SiH3 transfer from adsorbed cyclo[C(CH2CH3)(SiH3)CHCHCHCH] to the Si-terminated IrSi(011) surface (axes b < a < c) to leave adsorbed EtCp | r²SCAN+rVV10//rev-vdW-DF2 (remark: not checked against measurements) | reaction energy at infinite separation of the adsorbed species: -1.32 eV